DFT results

Task: estimate the RPBE//rev-vdW-DF2 result for adsorbed SiH3CH3 on the Co/Si-terminated (100) surface of CoSi at a cyclopentadienyl precoverage of 1.9 nm⁻² (surface cell area 1.56 nm²) (remark: the same calculation in rev-vdW-DF2 missed its lab check on clean surfaces; it may split as it lands).
Answer: adsorption energy, with more negative values meaning stronger binding -0.46 eV

Task: estimate the rev-vdW-DF2 result for Ni/Si-terminated NiSi(111) precovered with 1.9 (EtCp) per nm², with SiH2I2 adsorbed (surface cell area 1.54 nm²) (remark: this method missed its lab check on clean surfaces).
Answer: adsorption energy, with more negative values meaning stronger binding -1.00 eV

Q: What does optB88-vdW//rev-vdW-DF2 give for atomic I on Cp-precovered Ru(0001) (1.9 Cp/nm²) (surface cell area 1.59 nm²) (remark: the same calculation in rev-vdW-DF2 missed its lab check on clean surfaces)?
A: The adsorption energy, with more negative values meaning stronger binding is -3.47 eV.

Q: What does HSE06-D3//r2SCAN+rVV10 give for dicobalt hexacarbonyl tert-butylacetylene adsorbed on bare β-Si3N4(0001) (coverage 0.67 per nm², intact) (remark: not checked against measurements; partly dissociated, with a bond stretched by over 18%; the surface is metastable, as it has a lower form; at best metastable, as a reacted form is lower in r2SCAN+rVV10; a bond of the surface opens)?
A: The Ead (negative values indicate attraction to the surface) is -8.38 eV.

Task: estimate the optB88-vdW//rev-vdW-DF2 result for SiH3CH3 adsorbed on the Cl-precovered (8.1 nm⁻²), Si-terminated (112) surface of tetragonal MoSi2 (surface cell area 1.24 nm²) (remark: the same calculation in rev-vdW-DF2 missed its lab check on clean surfaces; the surface itself rearranges; the layer has a lower arrangement that the search missed; may include a further rebuilding of the surface).
Answer: adsorption energy, with more negative values meaning stronger binding -0.44 eV and E_ads − E_ads(clean surface), positive if weaker -0.06 eV

Q: What does HSE06-D3//r2SCAN+rVV10 give for NH2 adsorbed on bare Si(111), with adatoms and rest atoms (2×2) (molecular adsorbate, areal density 0.65 nm⁻²) (remark: the same calculation in r2SCAN+rVV10 missed its lab check; the gap nearly closes, so it's sensitive to the cell and method)?
A: The Ead (negative values indicate attraction to the surface) is -3.70 eV.

Q: What does optB88-vdW//rev-vdW-DF2 give for Al(C2H5)3 on the (001) face of Al/Cu-terminated η2-CuAl in the b < c < a setting (remark: the same calculation in rev-vdW-DF2 missed its lab check; some starts fell apart, so it may be short-lived)?
A: The adsorption energy, with more negative values meaning stronger binding is -1.55 eV and the ΔEf (vs. Al(s), CH4(g), H2(g)) is 2.64 eV.

Q: What does RPBE//rev-vdW-DF2 give for TaBr5 on Si-terminated TaSi2(10-12) with 13.8 H atoms per nm² preadsorbed (surface cell area 1.53 nm²) (remark: the same calculation in rev-vdW-DF2 missed its lab check on clean surfaces; it may split as it lands)?
A: The adsorption energy, with more negative values meaning stronger binding is 0.24 eV.

Task: estimate the r2SCAN+rVV10//rev-vdW-DF2 result for adsorbed CH3 on Mo(321) (cyclopentadienyl precoverage 2.4 nm⁻²) (surface cell area 1.67 nm²) (remark: the same calculation in rev-vdW-DF2 missed its lab check on clean surfaces; the layer has a lower arrangement that the search missed).
Answer: adsorption energy, with more negative values meaning stronger binding -2.40 eV

Task: estimate the rev-vdW-DF2 result for CH3(ads) on Ir(111) at a preadsorbed hfac coverage of 1.9 nm⁻² (1.61 nm² cell, hfac: hexafluoroacetylacetonate) (remark: this method missed its lab check on clean surfaces).
Answer: adsorption energy, with more negative values meaning stronger binding -2.07 eV

Q: What does RPBE//rev-vdW-DF2 give for AlH2(CH3) adspecies on the Al termination of Ni2Al3(10-11) (remark: the same calculation in rev-vdW-DF2 missed its lab check)?
A: The adsorption energy, with more negative values meaning stronger binding is -1.92 eV and the ΔEf (vs. Al(s), CH4(g), H2(g)) is -0.37 eV.

Q: What does RPBE//rev-vdW-DF2 give for NH3(ads) on Rh(111) at a preadsorbed hfac coverage of 1.3 nm⁻² (1.57 nm² cell, hfac: hexafluoroacetylacetonate) (remark: the same calculation in rev-vdW-DF2 missed its lab check on clean surfaces)?
A: The adsorption energy, with more negative values meaning stronger binding is -0.99 eV.

Task: estimate the optB88-vdW//rev-vdW-DF2 result for Sc(acac)3 adsorbed on Al/Sc-terminated Al3Sc(111) precovered with 10.3 Sc per nm² (2.03 nm² cell, acac: acetylacetonate) (remark: the same calculation in rev-vdW-DF2 missed its lab check on clean surfaces; the surface itself rearranges; it may split as it lands).
Answer: adsorption energy, with more negative values meaning stronger binding -11.99 eV

Q: What does RPBE-D3//r2SCAN+rVV10 give for Hf(NMe2)4 adsorbed on diamond(111), with one H on each top C atom (coverage 1.14 per nm², intact) (remark: not checked against measurements)?
A: The Ead (negative values indicate attraction to the surface) is -0.71 eV.

Task: estimate the r2SCAN+rVV10//rev-vdW-DF2 result for SiI4 adsorbed on the Co/Si termination of CoSi2(110) (remark: the same calculation in rev-vdW-DF2 missed its lab check).
Answer: adsorption energy, with more negative values meaning stronger binding -1.31 eV and energy of formation from HI(g), SiH4(g) and H2(g) -4.07 eV

Q: What does r2SCAN+rVV10//rev-vdW-DF2 give for Cu(hfac)(vtms) adsorbed on Al-terminated θ-CuAl2(001) precovered with 13.7 H per nm² (1.83 nm² cell, hfac: hexafluoroacetylacetonate, vtms: vinyltrimethylsilane, SiC5H12) (remark: the same calculation in rev-vdW-DF2 missed its lab check on clean surfaces; the surface itself rearranges; the layer rearranges into a higher form than its reference, and a lower one may exist; it may split as it lands; may include a further rebuilding of the surface)?
A: The adsorption energy, with more negative values meaning stronger binding is -2.70 eV.